Simulation summary

AlNb₁₄Ti (space group #123), point defect Ti_Nb× (site 2 of 5), 32-atom supercell, referenced to the pure elements
functional: r2SCAN meta-GGA
defect formation enthalpy ΔH_f: 0.12 eV

BaTiV2O8 (space group P-3m1), (10-10) surface, 14.3 Å film
functional: r2SCAN meta-GGA
surface energy σ: 1.22 J/m^2

AlInO₃ (space group #161), (11-20) facet, 10.3 Å thick film
functional: r2SCAN+D3(BJ)-ATM
electron affinity (EA): 4.34 eV

NaHF₂ (space group #58), (001) facet, 8.6 Å thick film
functional: HSE06 hybrid DFT
slab thickness between the outermost nuclei: 6.893 angstrom
minimum distance between any two atoms: 1.131 angstrom

KNa2P (space group Pmmn), (010) surface, 6.4 Å film
functional: GGA-PBEsol
surface energy σ: 0.32 J/m^2

Al₃Cu₂Rh (space group #164), point defect Al_Rh×, 36-atom supercell, referenced to the pure elements
functional: r2SCAN+D3(BJ)
remark: doubtful
defect formation enthalpy ΔH_f: 3.16 eV

ZnHg₂CdS₄ (space group #121), point defect Cu_Zn, 1 in every 4 substituted
functional: SG4
substitution energy: 1.53 eV

Pd₂AsTe (space group #14), (010) facet, 12.9 Å thick film
functional: GGA-PBEsol
surface energy σ: 0.84 J/m^2

In3GaSb4 (space group Amm2)
functional: HSE06 hybrid DFT
harmonic average of the effective mass of holes over crystal directions: 0.068 m₀

TiMnF₆ (space group #225), point defect Vac_Mn×, 32-atom supercell, referenced to the pure elements
functional: HSE06 hybrid DFT
remark: doubtful: it includes the strain energy of another functional's geometry
defect formation enthalpy ΔH_f: 9.12 eV

In₂ZnSiN₄ (space group #121)
functional: r2SCAN meta-GGA
atomic volume: 12.8 Å³ per atom

ZrCu2Zn (space group Fm-3m), (110) surface, 8.7 Å film
functional: WC
electronic density of states near the Fermi level (within about 0.2 eV): 0.462 states/eV per atom

Cu₃Pd₇ (space group #12), point defect Vac_Cu× (next to 2 Cu and 10 Pd), Pd-rich case, periodic cell with 30 atoms
functional: GGA-PBEsol
defect formation enthalpy ΔH_f: 1.39 eV

Co₂TaB₄ (space group #71), (001) facet, 6.2 Å thick film
functional: PBEsol+DMFT
maximum dynamically screened moment of a d shell in the paramagnetic state: 0.377 μ_B
maximum instantaneous local moment of a d shell: 1.480 μ_B
quasiparticle mass enhancement 1/Z: 1.551

ZnAgCr₄Te₄Se₄ (space group #44)
functional: MS0
remark: doubtful: it includes the strain energy of another functional's geometry
ΔE_mix vs. F-43m Cr₄AgZnTe₈ and F-43m Cr₄AgZnSe₈: 21.56 meV atom⁻¹

Ta₂PdTe₆ (space group #12)
functional: rVV10
electronic density of states near the Fermi level (within about 0.2 eV): 0.289 states/eV per atom